Ir7Pt (Cmmm), (010)-plane biaxial strain: +2.4%
functional: PET-OMAD-S (machine-learned potential)
strain-induced change in total energy: 30.37 meV atom⁻¹
mean in-plane normal stress in the tension-positive convention: 13.49 GPa

ordered Ge0.25Si0.75 (C2), (001)-plane biaxial strain: -3%
functional: Tersoff (force field)
lowest Γ-point phonon frequency excluding acoustic modes (imaginary reported as negative): 151.3 1/cm

TiZrSi4 (F222)
functional: DFT (PBEsol)
DOS near EF (about ±0.2 eV): 0.351 states/eV per atom

Ge3Si2Sn (Imm2), -1% uniaxial strain parallel to [001]
functional: DFT (r2SCAN)
longest Sn–X distance (X = first-shell neighbor): 2.640 Å
mean transverse normal strain: 0.276 %

silver copper sulfide (P4/nmm), P = 8 GPa
functional: DFT (PBEsol)
relative volume variation: -6.436 %

Hg2SSe (Pmn21)
functional: DFT (PBEsol)
calculated energy band gap: 0.00 eV

O9Pb3SnTi2 (Cmmm)
functional: SevenNet-l3i5+D3(BJ) (machine-learned potential)
formation energy per atom: -2.06 eV/atom

ordered AlSb0.25As0.75 (P-43m)
functional: PET-OMat-S (machine-learned potential)
empirical Vickers hardness estimate: 5.393 GPa
longitudinal wave velocity of the polycrystalline aggregate: 5.403 km s⁻¹
polycrystalline shear wave velocity: 3.086 km s⁻¹
θD from the mean sound velocity: 348.5 K

BGaPSb (P3m1), (10-10)-plane biaxial strain: -0.8%
functional: HSE06@PBE
calculated minimum direct energy gap: 1.536 eV

InGaAsP (Pmm2)
functional: PET-OMat-S (machine-learned potential)
VRH shear modulus G: 33.53 GPa
VRH Young's modulus: 84.58 GPa

CGe2Si3 (Imm2)
functional: DFT (PBEsol)
a-axis lattice constant: 3.599 Å
lattice constant b: 10.94 Å
unit-cell parameter c: 5.166 Å
density: 3.944 g cm⁻³
mean nearest-neighbor separation: 2.078 Å
shortest C–neighbor distance in the first coordination shell: 1.904 Å

Li8SiGeO8 (Amm2), -0.5% uniaxial strain along [010]
functional: hybrid DFT (HSE06)
calculated minimum direct energy gap: 6.353 eV

ordered In0.5Al0.5P (P-4m2)
functional: GFN1-xTB (tight binding)
volume per atom: 23.7 Å³/atom

CHf4N3 (Pm-3m), P = 7.5 GPa
functional: DFT (PBEsol)
calculated energy band gap: 0.00 eV

EuNi5Ru4Si4 (I4/mcm)
functional: PBE+U
maximum spin magnetic moment on a single atom: 6.670 Bohr magnetons

MoS8Ta2W (Pmm2)
functional: DFT-LDA
DOS near EF (about ±0.4 eV): 0.333 states/eV per atom